Formula  Space group  Method  Conduction-band effective mass [m_e]
BeZn4Se3Te2  #44  PBEsol  0.12